Computed values

Task: estimate the HSE06 result for the (11-20) surface of RhCoPt2 in R-3m (9.4 Å film) (remark: doubtful: the cells may be in different spin or electronic states, so their differences needn't come from the stated change).
Answer: near-Fermi-level density of states (DOS, window half-width ≈ 0.2 eV) 0.386 states/eV per atom and spin polarization near EF -47.26 %

Task: estimate the PET-MAD-S 1.6 (machine-learned potential) result for V2TiN in P4/nmm (remark: without LO-TO splitting).
Answer: highest optical phonon frequency at Γ 634 cm^-1

Q: What does MACE-MPA-0 (machine-learned potential) give for SnCuScS3(110) in Cmc21 (film 10.8 angstroms in thickness)?
A: The E_surf is 0.30 J/m2.

Task: estimate the r2SCAN result for the H_O defect in α-PbO2-type SnO2 in Pbcn (site fraction 1/16).
Answer: a 4.773 angstrom, cell length b 5.791 angstrom, lattice constant c 5.264 angstrom, mean dopant–neighbour distance over the 3 closest atoms 2.167 angstrom and relative variation of the volume per atom 2.208 %

Task: estimate the r2SCAN result for In2GeSTe2 in I4mm.
Answer: a 4.247 angstrom, lattice constant c 17.87 angstrom, density ρ 6.072 g/cm^3, average distance from each atom to its closest neighbor 2.791 angstrom and shortest interatomic distance 2.503 angstrom

Task: estimate the HSE12 result for TiYGe in I4/mmm.
Answer: near-Fermi-level density of states (DOS, window half-width ≈ 0.2 eV) 0.247 states/eV per atom, spin polarization near EF 78.22 % and max. atomic spin moment ms 1.224 μB

Q: What does HSE06 give for Nb3Si2(101) in P4/mbm (film 9.3 angstroms in thickness)?
A: The electron work function is 3.76 eV.

Task: estimate the r2SCAN result for GaPt2Zr2(100) in C2/c (film 4.4 angstroms in thickness).
Answer: E_surf 1.79 J/m2

Q: What does PBEsol give for the neutral As_P defect (next to 1 Al and 3 Ga) in ordered Ga0.625Al0.375P0.25As0.75 in Pm (32-atom supercell, referenced to the pure elements)?
A: The formation energy is 0.20 eV.

Q: What does LDA give for ZrTi3N in Pm-3m?
A: The near-Fermi-level density of states (DOS, window half-width ≈ 0.4 eV) is 0.988 states/eV per atom.

Q: What does PBEsol give for Fe2Mg(10-10) in P63/mmc (film 12.4 angstroms in thickness)?
A: The E_surf is 1.75 J/m2.

Q: What does mBEEF give for Cu3Ag(001) in Imma (film 14.7 angstroms in thickness) (remark: doubtful)?
A: The near-Fermi-level density of states (DOS, window half-width ≈ 0.2 eV) is 0.287 states/eV per atom.

Task: estimate the rVV10 result for a sheet of Pt3SnS4Se4 in Cm (1-layer).
Answer: E_form -0.30 eV atom⁻¹

Q: What does vdW-DF-cx give for ScZr2Rh4Zn in R-3m?
A: The near-Fermi-level density of states (DOS, window half-width ≈ 0.2 eV) is 0.639 states/eV per atom.

Q: What does r²SCAN+SOC give for VHf2C3(110) in I4/mmm (film 6.7 angstroms in thickness) (remark: doubtful: it includes the strain energy of another functional's geometry)?
A: The E_surf is 1.44 J/m2.

Q: What does AM05 give for the neutral Vac_Rh defect (13-fold site) in Rh3Sc2Y in P4/mmm (supercell size: 24 atoms)?
A: The near-Fermi-level density of states (DOS, window half-width ≈ 0.4 eV) is 0.535 states/eV per atom.